First-principles data

ωB97X-D3(BJ) gives W(CO)₅ + HI → WHI(CO)₅ (gas phase, oxidative addition) a Hirshfeld charge on the W in the first reactant of 0.13 e, a I-H distance (reacting bond in the second reactant) of 1.61 Å, a I-H Mayer bond order (reacting bond in the second reactant) of 0.99 and a Hirshfeld charge on the I in the second reactant of -0.06 e.
ωB97X-D3(BJ) predicts that the formation of W(HCOO)(OH)Cl₂ from WO₂Cl₂ and HCHO via gas-phase addition has a Hirshfeld charge on the W in the first reactant of 0.78 e, a H-C distance (reacting bond in the second reactant) of 1.12 Å and a H-C Mayer bond order (reacting bond in the second reactant) of 0.94.
ωB97X-D3(BJ) gives the gas-phase addition WO2Cl2 + Si2H6 → W(SiH3O)2Cl2 a Hirshfeld charge on the W in the first reactant of 0.78 e, a Si-Si distance (reacting bond in the second reactant) of 2.33 Å, a Si-Si Mayer bond order (reacting bond in the second reactant) of 0.95 and a Hirshfeld charge on the Si at the reaction site in the second reactant of 0.2 e.